DFT results

| Crystal | Symmetry | Case | Functional | Result |
|---|---|---|---|---|
| Fe8Ni3Pt | P-3m1, No. 164 | -1.5% uniaxial strain along [0001] | MACE-MPA-0 (machine-learned potential) | average volume per atom 12.2 Å³/atom |
| O8Pb5Zn3 | P4mm, No. 99 | on the lattice of Zn3Sn5O8 | HSE06 | calculated minimum direct energy gap 1.814 eV |
| ordered Cd0.75Zn0.25Se | Pm, No. 6 | +2.4% uniaxial strain along [100] | r²SCAN | longest Zn–X distance (X = first-shell neighbor) 2.518 angstrom; average strain perpendicular to the loading direction -0.715 % |
| ordered TiS1.5Se0.5 | - | two-dimensional crystal | GFN1-xTB (tight binding) | calculated bandgap 0.50 eV |
| ordered Hf0.75Zr0.25O2 | P-4m2, No. 115 | - | GGA-PBEsol | harmonic mean of the directional hole effective masses 1.137 m_e |
| I2LiN2Sc | P21/c, No. 14 | - | optB86b-vdW | mean density of states in a window of roughly ±0.4 eV centred on E_F 0.338 states/eV per atom |
| PTaC2 | P3m1 | - | PBE+D3(BJ) | E_form 0.42 eV atom⁻¹ |
| AgCoCu2 | Pmm2, No. 25 | -0.8% uniaxial strain along [001] | PET-OMat-S (machine-learned potential) | strain energy 0.299 meV atom⁻¹; longitudinal stress in uniaxial tension (+) or compression (−) -0.882 GPa |